First-principles data

According to HSE06, AlCu4 (space group P213) has a density of states within about 0.4 eV of the Fermi energy of 0.207 states/eV per atom.

At the HSE06 level, a neutral Co vacancy in AlCoMo3Nb3 (space group R3) (32-atom supercell) shows a density of states within about 0.4 eV of the Fermi energy of 0.637 states/eV per atom, a spin polarisation near the Fermi level of 12.06 %, a net magnetic moment of the simulation cell (spin only) of 7.934 Bohr magnetons and a highest spin moment of any atom of 2.251 Bohr magnetons.